crystal  system  functional  remark  core-level O 1s binding energy (from the vacuum level of the adsorbate-free surface, calibrated to one measured line) [eV]  core-level O 1s binding-energy shift (relative to the substrate's own line) [eV]
non-crystalline SiO2 carrying 4.1 Si-CH3 terminations per nm² of surface  O atom (in a molecule with no bond to the surface; bonded to C and Si; one of 4 alike) of intact adsorbed Si(OEt)4, at a coverage of 0.69/nm²  HSE06 ΔSCF on r2SCAN+rVV10 geometries  its lab check passed, but had no case like this; one small patch, and a learned potential made the glass  536.73  -0.55